LaCrSb3 (Pbcm)
functional: r2SCAN+rVV10
Cr quadrupolar coupling constant CQ (absolute value): 1.75 MHz
highest pure quadrupole resonance frequency of chromium: 0.914 MHz

Zr7Zn (P4/mmm)
functional: r²SCAN
Vzz at the Zn nucleus: 1.86 ×10²¹ V/m²
(Vxx − Vyy)/Vzz at the Zn site: 0.00
Zn quadrupolar coupling constant CQ (absolute value): 5.48 MHz
highest pure quadrupole resonance frequency of zinc: 1.64 MHz